Computed values

Zr2B [R-3m] | TM | calculated energy band gap 0.00 eV